Calculated properties

Ca4Y7Bi4NbS8 [P3m1, no. 156] by r2SCAN -> volume per atom 24.6 Å^3/atom
K2S2 [Cmce] by r2SCAN+rVV10 -> theoretical density 1.92 g/cm³, decomposition energy (negative if stable) 22 meV per atom, E_coh per atom 3.10 eV per atom; vs experimental value: K2S2 (P-62m): density = 1.95 g/cm³
Th2Tc3CoSi4 (123) [Ibam, no. 72], no spin by r2SCAN -> work function Φ 4.03 eV
GaAl5O9 [C2/m, no. 12] by r2SCAN -> enthalpy of formation -3.08 eV per atom
CaAs2O4 [P42/mbc, no. 135] by r2SCAN -> enthalpy of formation -1.86 eV per atom
CsSrMgF5 [P4/nmm] by r2SCAN+rVV10 -> theoretical density 4.68 g/cm³, E_coh per atom 4.90 eV per atom
Bi3AsS6 [P21/m] by HSE06+D3 -> volume per atom 24.2 Å^3/atom
FeCoBe4 [F-43m] by r2SCAN -> average vacancy-set energy 2.05 eV
Au8RuSb7F48 [P-1, no. 2] by r2SCAN+rVV10 -> enthalpy of formation -1.93 eV per atom
Cs2LiAlAs2 [Ibam, no. 72] by optB86b-vdW -> theoretical density 4.36 g/cm³, decomposition energy (negative if stable) -56 meV per atom
Sr2Si2H7 [P-3, no. 147] by r2SCAN -> volume per atom 16.0 Å^3/atom
CeOs2B2 [Fddd, no. 70] by r2SCAN -> calculated VBM–CBM gap 0.00 eV